{"compound": "FeNa2O4", "space_group": "Cmcm", "system": "neutral O vacancy defect (4-fold site), 28 atoms per supercell", "method": "GGA-PBE", "mean outward shift of the defect site's first shell of neighbours [Å]": 0.352, "largest shift of a host atom [Å]": 0.465}
{"compound": "Ga3InSb4", "space_group": "Pmm2", "method": "GGA-PBE", "lattice constant a [Å]": 4.468, "lattice constant b [Å]": 8.962, "lattice constant c [Å]": 6.308, "density [g/cm³]": 5.332, "mean distance to the nearest neighbour [Å]": 2.713, "mean distance from Ga to its 4 nearest neighbours [Å]": 2.705}
{"compound": "HfZr4C2N3", "space_group": "Cm", "system": "F substituting for C (site 1 of 2), 1 in 6", "method": "GGA-PBEsol", "substitution energy [eV]": -2.80}
{"compound": "RbK2TaO8", "space_group": "I-4", "method": "mBJ", "remark": "doubtful", "hole mass (harmonic mean over directions) [m_e]": 6.589}
{"compound": "GeHfSi3Ti", "space_group": "C2", "method": "r²SCAN", "remark": "doubtful: it includes the strain energy of another functional's geometry", "formation energy [eV per atom]": -0.43}
{"compound": "kotoite (B2Mg3O6)", "system": "neutral B vacancy defect, 44 atoms per supercell", "method": "GGA-PBEsol", "mean outward shift of the defect site's first shell of neighbours [Å]": -0.032, "largest shift of a host atom [Å]": 0.143}
{"compound": "Si2TaTi", "space_group": "R-3m", "system": "(11-20) surface, 5.4 Å thick layer", "method": "GGA-PBE", "work function [eV]": 4.44}
{"compound": "CdO6Zn5", "space_group": "P3m1", "method": "SevenNet-0 (machine-learned potential)", "elastic constant C44 [GPa]": 26.89, "Poisson's ratio (Hill average)": 0.378, "longitudinal speed of sound in a polycrystal [km/s]": 5.445, "transverse speed of sound in a polycrystal [km/s]": 2.409, "elastic Debye temperature [K]": 343.3}
{"compound": "MoS2", "system": "neutral S vacancy defect in a sheet, biaxially strained in plane by +1.5%, supercell of 36 atoms, sulfur-rich", "method": "PET-OMat-S (machine-learned potential)", "formation energy [eV]": 2.82}
{"compound": "CPbSiSn", "space_group": "Pmm2", "system": "2D sheet, 1 ML", "method": "vdW-DF-cx", "remark": "doubtful: it includes the strain energy of another functional's geometry", "formation energy [eV per atom]": 0.49}
{"compound": "Hf2Si8TiW", "space_group": "C222", "system": "neutral Si vacancy defect (next to 3 Hf, 9 Si, 1 Ti and 1 W), 24-atom cell, μ_i = μ_i(pure element)", "method": "PET-OMAD-S (machine-learned potential)", "formation energy [eV]": 2.07}
{"compound": "CdHgTe2", "space_group": "R3m", "system": "(11-20) surface, 9.4 Å thick layer", "method": "HSE", "theoretical band gap [eV]": 1.62}
{"compound": "α-GeSe", "system": "2D sheet, 2L", "method": "rev-vdW-DF2", "mean distance to the nearest neighbour [Å]": 2.553, "height between the outermost atoms [Å]": 8.120, "mean spacing of the layers [Å]": 5.544}
{"compound": "C1b MnNiSb", "system": "(110) surface, 4.1 Å thick layer", "method": "GGA-PBEsol", "remark": "doubtful: the average over energy may be far from the value at the Fermi level itself, and can even change the other way", "spin polarisation near the Fermi level [%]": 63.72}
{"compound": "CdI2-type Se2Sn", "system": "2D sheet, 3L", "method": "HSE06@PBE", "theoretical smallest direct gap [eV]": 1.518, "lab value": "bulk Se2Sn (CdI2 type, P-3m1): smallest direct gap = 1.62 eV (single crystal, 300 K, forbidden direct transitions, optical absorption edge)"}
{"compound": "monoclinic GaAlO3", "space_group": "C2/m", "method": "GGA-PBEsol", "shortest distance between two atoms [Å]": 1.767}
{"compound": "MoReS2Te2", "space_group": "Imm2", "system": "neutral Te self-interstitial, 24-atom cell, μ_i = μ_i(pure element)", "method": "LDA", "remark": "doubtful: it includes the strain energy of another functional's geometry", "formation energy [eV]": 2.77}
{"compound": "MgZn3O4", "space_group": "P3m1", "system": "neutral Zn vacancy (site 1 of 3), 32-atom cell, from the pure elements", "method": "GGA-PBE", "formation energy [eV]": 5.35}
{"compound": "La5Sn3", "space_group": "P63/mcm", "system": "neutral Sn vacancy defect, 32 atoms per supercell", "method": "r²SCAN", "density of states within about 0.4 eV of the Fermi level [states/eV per atom]": 1.019}
{"compound": "GeSiTi2", "space_group": "Pmmm", "system": "neutral Ge vacancy defect, 32 atoms per supercell", "method": "GGA-PBE", "density of states within about 0.4 eV of the Fermi level [states/eV per atom]": 0.748}
{"compound": "BiGeSbTe4", "space_group": "Pm", "system": "2D sheet, 1 ML", "method": "HSE", "theoretical band gap [eV]": 0.58, "lab value": "bulk BiGeSbTe4 (trigonal, R-3m): band gap = 0.2 eV"}
{"compound": "antiperovskite AlNSc3", "system": "neutral N vacancy defect, 40 atoms per supercell", "method": "GGA-PBEsol", "density of states within about 0.4 eV of the Fermi level [states/eV per atom]": 0.529}
{"compound": "NiPt", "space_group": "R-3m", "system": "(10-10) surface, 6.3 Å thick layer", "method": "GGA-PBE", "work function [eV]": 5.31}
{"compound": "GaN2Sc", "space_group": "C2/m", "method": "PET-MAD-S 1.6 (machine-learned potential)", "volume [Å³ per atom]": 10.4}
{"compound": "MoTe4W", "space_group": "Pmn21", "system": "2D sheet, 2L", "method": "GGA-PBE", "density of states within about 0.2 eV of the Fermi level [states/eV per atom]": 0.237}
{"compound": "Sn3CGe2", "space_group": "P3m1", "system": "neutral Ge-on-C antisite, 24-atom cell, from the pure elements", "method": "LDA", "remark": "doubtful: it includes the strain energy of another functional's geometry", "formation energy [eV]": -3.01}
{"compound": "B-type O3Sc2", "space_group": "C2/m", "system": "neutral O vacancy defect (site 1 of 5), 45-atom simulation cell, Sc-rich chemical potentials", "method": "GGA-PBE", "formation energy [eV]": 0.32}
{"compound": "WC-type MoP", "system": "(11-20) surface, 4.9 Å thick layer", "method": "GGA-PBE", "surface energy [J/m²]": 2.20}
{"compound": "Co2Ge2La", "space_group": "I4/mmm", "system": "(101) surface, 3.8 Å thick layer", "method": "GGA-PBE", "surface energy [J/m²]": 1.34}
{"compound": "CoFeO4", "space_group": "P2/m", "system": "2D sheet, 1 ML", "method": "PBE+D3(BJ)", "formation energy [eV per atom]": -0.94}
{"compound": "W3MoB8", "space_group": "P3m1", "method": "WC", "remark": "doubtful: the average over energy may be far from the value at the Fermi level itself, and can even change the other way", "density of states within about 0.4 eV of the Fermi level [states/eV per atom]": 0.273}
{"compound": "In5Sn", "space_group": "R32", "system": "neutral O interstitial, under +2% of biaxial strain in the (0001) plane, 24-atom cell, Sn-rich", "method": "optB88-vdW", "remark": "doubtful: it includes the strain energy of another functional's geometry", "formation energy [eV]": -1.92}